compound  symmetry  theory  real part of the relative permittivity at 633 nm  ε2 at 633 nm
La₆Sb₃AsS₂  C2/m, #12  r²SCAN+rVV10  7.7  6.8